DFT results

At the PW6B95-D3(BJ)//ωB97X-D3(BJ) level, the gas-phase abstraction Cu(P(CH3)3)Cp + Cl → Cu(P(CH2)(CH3)2)Cp + HCl (remark: the same calculation in ωB97M-V missed its lab check on activation energies; the saddle lies below the separated products) shows an enthalpy barrier at 298 K with respect to the free reactants on the doublet potential energy surface of -48.2 kJ mol⁻¹. At the r²SCAN molecular dynamics level, one impact of a neutral 25 eV Ne atom on rearranged form of amorphous Si3N4 with F and NH (incident along the normal, aimed at a point 0.1 Å from the highest Si atom, on a line that passes 0.69 Å from F 0.6 Å above the top and 0.10 Å from Si 0.8 Å below the top, slab at 0 K, depths below the host's highest atom, negative above it) (remark: one trajectory, not a mean; a learned potential made the glass) shows a depth of the impinging particle after 31.6 fs of simulation time of -0.70 Å, a depth of the impinging particle after 40.6 fs of simulation time of -0.65 Å, a depth of the impinging particle after 49.6 fs of simulation time of -0.71 Å, a depth of the impinging particle after 64.6 fs of simulation time of -0.96 Å and a depth of the impinging particle after 87.1 fs of simulation time of -1.56 Å. According to DFT-HSE06, a Ga vacancy with added H near the interface of amorphous SiO2 on β-Ga2O3(-201) (2.5 Å into the β-Ga2O3 from interface 1) (remark: one site in one model) has a total spin magnetisation in charge state 0 of 0.00 μ_B, a closest-neighbor bond length of the H atom, to O, charge state 0 of 0.970 Å and an IAO atomic charge of H for the defect in charge state 0 of 0.41 e. According to PBEsol ΔSCF on r²SCAN geometries, a Ru atom (bonded to 1 O at 1.93 Å and 9 Ru at 2.55 to 2.75 Å; bonded to the added O; 4.1 Å into the electrode from the electrode's other outer plane) at interstitial O (3.5 Å into the electrode from the electrode's outer plane) in a stack of amorphous SiO2 layer between (0001)-oriented ruthenium electrodes with an additional 1.1 oxygen atoms per square nanometre (remark: atoms' shifts narrowly missed their lab check; one small model of the interface) has a Ru 3d chemical shift relative to the same atom in the absence of the defect of 0.21 eV, an initial-state Ru 3d binding energy shift relative to the same atom in the defect-free structure of 0.24 eV and a final-state contribution to the Ru 3d core-level shift relative to the same atom without the defect of -0.03 eV.